First-principles data

## Pt4TiSi3 in Pm, -2.4% biaxial strain in the (010) plane
DFT-PBEsol results
unit-cell edge length a: 5.609 Å
cell parameter along the b axis: 3.816 Å
unit cell dimension c: 5.703 Å
density: 12.44 g/cm³
average nearest-neighbor distance: 2.415 Å
shortest Pt–X distance (X in the first shell): 2.354 Å

## Ba₂Ge₂MnO₇ in P4̄2₁m, no. 113
PBE+U results
unit-cell edge length a: 8.603 Å
unit cell dimension c: 5.593 Å
lab value: a = 8.52, c = 5.53 Å (tetragonal, ceramic)

## Sr2Ti2O3Se3 in Cmmm, at 6 GPa
DFT-PBE results
unit-cell edge length a: 7.503 Å
cell parameter along the b axis: 9.279 Å
unit cell dimension c: 5.070 Å
density: 5.230 g/cm³
average nearest-neighbor distance: 2.327 Å
shortest O–X distance (X in the first shell): 1.916 Å

## Sn2PtS4Se2 in P3m1, at 1 GPa
PBE+D3(BJ) results
unit-cell edge length a: 3.690 Å
unit cell dimension c: 16.06 Å
density: 6.300 g/cm³
average nearest-neighbor distance: 2.552 Å
shortest Sn–X distance (X in the first shell): 2.578 Å
maximum distance from Sn to its first-shell neighbors: 2.676 Å

## SSeV₂ in Pmmn, no. 59, -1.6% biaxial strain in the (010) plane
DFT-PBEsol results
unit-cell edge length a: 3.157 Å
cell parameter along the b axis: 6.203 Å
unit cell dimension c: 5.632 Å
density: 6.411 g/cm³
average nearest-neighbor distance: 2.344 Å
shortest S–X distance (X in the first shell): 2.286 Å

## NbP₂Ta in Imm2, no. 44
DFT (LDA) results
unit-cell edge length a: 3.294 Å
cell parameter along the b axis: 3.307 Å
unit cell dimension c: 11.25 Å
density: 9.099 g/cm³
average nearest-neighbor distance: 2.504 Å
shortest Nb–X distance (X in the first shell): 2.504 Å

## EuIrIn in Pnma
PBE+U results
unit-cell edge length a: 7.566 Å
cell parameter along the b axis: 4.415 Å
unit cell dimension c: 8.496 Å

## B₆Mo₅ in Cmmm, no. 65, +2% biaxial strain in the (010) plane
DFT-PBEsol results
unit-cell edge length a: 3.127 Å
cell parameter along the b axis: 21.96 Å
unit cell dimension c: 3.195 Å
density: 8.244 g/cm³
average nearest-neighbor distance: 2.054 Å
shortest Mo–X distance (X in the first shell): 2.284 Å